DFT results

| compound | symmetry | system | method | remark | result |
|---|---|---|---|---|---|
| NaLiNb2Se4 | P-3m1 | - | DFT-PBEsol | - | Debye temperature derived from elastic moduli 349.3 K |
| CuBSSe | Cc | - | DFT (LDA) | - | hole effective mass (harmonic mean over directions) 0.380 m_e |
| Pb2HgS2I2 | C2/m | - | r2SCAN+rVV10 | - | cell volume per atom 32.1 A^3/atom |
| Mo₅Mn₄Ti | P4/mmm | - | DFT (r2SCAN) | doubtful | cell volume per atom 14.5 A^3/atom |
| Ni₄Au₅ | C2/m | - | PET-OMat-S (machine-learned potential) | - | lowest q = 0 optical phonon frequency ν_opt (minus sign if imaginary) 52.80 cm⁻¹ |
| YbVO4 | I41/amd | - | DFT (r2SCAN) | - | C33 334.6 GPa; C44 51.12 GPa; Voigt-Reuss-Hill Poisson ratio ν_VRH 0.332; isotropic aggregate VP 6.114 km/s; aggregate shear-wave velocity VS 3.067 km/s; Debye temperature derived from elastic moduli 438.9 K |
| Pt₂CoMo | Pmm2 | +−+− spin arrangement | DFT (r2SCAN) | doubtful | relative energy vs. the run started with all spins parallel 30.21 meV per Co atom |
| Re₇Nb₆ | R-3m | - | PET-OMat-S (machine-learned potential) | - | lowest q = 0 optical phonon frequency ν_opt (minus sign if imaginary) 70.07 cm⁻¹ |
| Cd₂CaSSe₂ | Imm2 | - | BEEF-vdW | - | hole effective mass (harmonic mean over directions) 1.406 m_e |
| CdZn₂Se₃ | Cmc2₁ | - | RS-DDH | - | calculated smallest direct gap 2.129 eV |
| ZnMgS₂ | P-4m2 | +1.5% (001) biaxial strain | DFT-PBEsol | - | lattice strain Δd/d0 of the (001) planes -1.980 % |
| 4H-Ge | - | +4.5% [0001]/[11-20] shear strain | PBEsol0 | - | calculated energy gap 0.92 eV |
| CaAg₂Ge | Fm-3m | - | OFR2 | - | cell volume per atom 19.4 A^3/atom |
| FePtO3 | Cmmm | - | WC | - | N(E) within ~0.2 eV of EF 0.590 states/eV per atom; spin polarization ratio near the Fermi energy -90.68 %; highest spin magnetic moment among all atomic sites 3.738 Bohr magnetons |
| ZnHgMg₂S₄ | Cm | biaxially strained by +3% in the (010) plane, cell otherwise fixed | DD-RSH-CAM | - | calculated energy gap 2.64 eV |
| C₃Si₅ | Pmm2 | - | vdW-DF3-opt1 | - | N(E) within ~0.2 eV of EF 0.208 states/eV per atom |